When BiFeO3 (R3c) is measured, the ordered moment is 3.7 μB (perovskite, for Fe, neutron diffraction). Calculations on α-BiFeO₃ with HSE yield a theoretical smallest direct gap of 3.567 eV and a largest spin moment on one atom of 4.065 μB.